DFT results

crystal; symmetry; system; theory; remark; result
HfZrSe2Te2; C2/m; -; optB88-vdW; -; N(E) within ~0.2 eV of E_F 0.143 states/eV per atom
Ge4 Pt1 V2; R-3m; -; DFT (LDA); -; "N(E) within ~0.2 eV of E_F 0.906 states/eV per atom; largest atomic spin magnetic moment 0.000 μB"
Co3 Mn1 Pt2; C2/m; -; hybrid DFT (HSE06); -; "N(E) within ~0.2 eV of E_F 0.283 states/eV per atom; spin polarization near the Fermi level -32.43 %; largest atomic spin magnetic moment 3.997 μB"
NiFe2Se4; C2/m; -; DFT (LDA); -; "N(E) within ~0.2 eV of E_F 1.030 states/eV per atom; spin polarization near the Fermi level -41.05 %; largest atomic spin magnetic moment 1.913 μB"
Fe7 Ni2; P-3m1; +3.6% equibiaxial strain in (0001); DFT (r2SCAN); -; "N(E) within ~0.2 eV of E_F 0.573 states/eV per atom; spin polarization near the Fermi level -54.33 %; largest atomic spin magnetic moment 3.083 μB; M_orb for the most magnetic atomic species 0.050 μB; E_strain 33.95 meV per atom; mean biaxial stress (tension positive) 12.29 GPa"
Ga1 N1 Ti2; P6_3/mmc; -; AM05; -; N(E) within ~0.2 eV of E_F 0.408 states/eV per atom
Au2 Pd4 Sn3; P-1; -; OFR2; -; N(E) within ~0.2 eV of E_F 0.416 states/eV per atom
Cu1 Ru1 W1; I4mm; +2% equibiaxial strain in (110); rMS-RPBEl; -; "N(E) within ~0.2 eV of E_F 0.883 states/eV per atom; average v_F 2.159 10⁵ m/s"
CrB-type NbB; -; -; WC; -; "N(E) within ~0.2 eV of E_F 0.239 states/eV per atom; average v_F 5.916 10⁵ m/s"
Ag1 Hf1 Si2; P4/nmm; -; MS2; -; N(E) within ~0.2 eV of E_F 0.400 states/eV per atom
Ba2 N5 Zr2; P4/mmm; -; r2SCAN+rVV10; -; N(E) within ~0.2 eV of E_F 0.625 states/eV per atom
Al4 Cr3 Fe1; P4/mmm; -; TASK; not the ground state; "N(E) within ~0.2 eV of E_F 0.381 states/eV per atom; spin polarization near the Fermi level 15.02 %; largest atomic spin magnetic moment 3.346 μB"
Al1 In3 P4; R-3m; uniaxial strain ε = +3% along [0001]; DFT (LDA); doubtful; N(E) within ~0.2 eV of E_F 0.513 states/eV per atom
Bi1 Cu3 In1 Sn1; R3; -; DFT-PBEsol; doubtful; N(E) within ~0.2 eV of E_F 0.460 states/eV per atom
Ca1 La1 Ni2 Si4; Amm2; -; N12; -; N(E) within ~0.2 eV of E_F 0.430 states/eV per atom
Ni3In; Pm-3m; -; hybrid DFT (HSE06); -; "N(E) within ~0.2 eV of E_F 0.323 states/eV per atom; spin polarization near the Fermi level -3.33 %; largest atomic spin magnetic moment 0.570 μB"
Ca1 F6 Tc1; R-3; -; DFT (r2SCAN); doubtful: the average over energy may be far from the value at the Fermi level itself, and can even change the other way; N(E) within ~0.2 eV of E_F 1.928 states/eV per atom
Mn1 Pd6 Zr1; P4/mmm; -; DFT (r2SCAN); -; "N(E) within ~0.2 eV of E_F 0.531 states/eV per atom; spin polarization near the Fermi level -7.71 %; VRH shear modulus G 66.35 GPa; polycrystalline Young's modulus (Hill) 176.3 GPa; C11 276.5 GPa; C12 90.65 GPa"
Sn1 Y1 Zn1; P6_3/mmc; (0001) plane strained biaxially by +1%, remaining dimensions unchanged; hybrid DFT (HSE06); -; "N(E) within ~0.2 eV of E_F 0.420 states/eV per atom; E_strain 2.601 meV per atom; mean biaxial stress (tension positive) 1.782 GPa"
LuFeZn4; F-43m; -; DFT-PBEsol; -; "N(E) within ~0.2 eV of E_F 0.582 states/eV per atom; spin polarization near the Fermi level -93.31 %; VRH shear modulus G 64.18 GPa; polycrystalline Young's modulus (Hill) 161.8 GPa; C11 191.2 GPa; C12 73.33 GPa"
FeCo2PtN; P4/mmm; -2% biaxial strain in the (001) plane; DFT-PBEsol; doubtful; "N(E) within ~0.2 eV of E_F 0.826 states/eV per atom; E_MAE (easy axis > 0) -0.006 meV per atom; MAE density (easy axis if positive) -0.094 MJ/m³"
Cr5Ir; P4/mmm; -1% biaxial strain in the (100) plane; GAM; doubtful: the run may have ended in a false, metastable or unconverged electronic or spin state; "N(E) within ~0.2 eV of E_F 1.500 states/eV per atom; spin polarization near the Fermi level 30.25 %; largest atomic spin magnetic moment 1.994 μB"
Ag2 Cu1 In1; P4/mmm; -; MGGAC; -; N(E) within ~0.2 eV of E_F 0.277 states/eV per atom
Cr4 Mo1 Zn1; F-43m; -; hybrid DFT (HSE06); -; "N(E) within ~0.2 eV of E_F 0.274 states/eV per atom; VRH shear modulus G 111.8 GPa; polycrystalline Young's modulus (Hill) 291.7 GPa; C11 365.4 GPa; C12 189.3 GPa; C44 131.2 GPa"
Bi1 F6 V1; Fm-3m; -; r2SCAN+SOC; doubtful: the average over energy may be far from the value at the Fermi level itself, and can even change the other way; N(E) within ~0.2 eV of E_F 1.002 states/eV per atom
LuPt2Al; Fm-3m; -; LDA (VWN); -; "N(E) within ~0.2 eV of E_F 0.431 states/eV per atom; average v_F 8.219 10⁵ m/s"
Al2 Ru1; Fm-3m; keeping the PtAl2 lattice; DFT-PBEsol; -; "N(E) within ~0.2 eV of E_F 0.431 states/eV per atom; average v_F 7.355 10⁵ m/s; VRH shear modulus G 40.85 GPa; polycrystalline Young's modulus (Hill) 109.4 GPa; C11 167.0 GPa; C12 86.09 GPa"
Co5PdGe3; Amm2; -; DFT (LDA); -; "N(E) within ~0.2 eV of E_F 1.140 states/eV per atom; spin polarization near the Fermi level -49.94 %; largest atomic spin magnetic moment 0.946 μB"
VCo3Ni2; C2/m; -; N12; -; "N(E) within ~0.2 eV of E_F 1.294 states/eV per atom; spin polarization near the Fermi level -34.97 %; largest atomic spin magnetic moment 0.940 μB"
Al5 Ir1 Pt4; P4/mmm; -; DFT-PBEsol; -; N(E) within ~0.2 eV of E_F 0.385 states/eV per atom
Mo1 Re1 S4; P-6m2; at 1 gigapascals; SCAN; -; "N(E) within ~0.2 eV of E_F 0.456 states/eV per atom; spin polarization near the Fermi level 44.67 %; largest atomic spin magnetic moment 0.629 μB"
Co2 Cu7; P-31m; -; hybrid DFT (HSE06); -; "N(E) within ~0.2 eV of E_F 0.267 states/eV per atom; spin polarization near the Fermi level -14.76 %; largest atomic spin magnetic moment 1.978 μB"